Simulation summary

| compound | system | functional | remark | result |
|---|---|---|---|---|
| bare wurtzite ZnO(10-10) | ligand transfer O* + SOBr2 → O-SOBr* + Br*, which hands Br to a top Zn atom (originally bonded to 3 O), 1.34 nm² cell | r²SCAN+rVV10 | not checked against measurements; other bonds change too | reaction energy (from the separated reactants to the product) -3.11 eV |
| shorted capacitor of tetragonal (P42/nmc) HfO2 (100) between RuAl(110) electrodes | 8 cation planes thick, clamped to the polar phase's lattice, pseudocubic indices, fourfold axis in the plane along the polar phase's long axis, CsCl-type RuAl strained to fit the film, abrupt single-domain model | r²SCAN+rVV10 | not checked against measurements; the film's middle turned polar | energy relative to the same capacitor with a polar film 23 meV per formula unit |